Sn4Ge6S2TeSe7 in Pm by r2SCAN (remark: doubtful: it includes the strain energy of another functional's geometry) -> mixing energy relative to Sn₂Ge₃SSe₄ and Sn₂Ge₃STe₄ in the R3m structure 3.321 meV atom⁻¹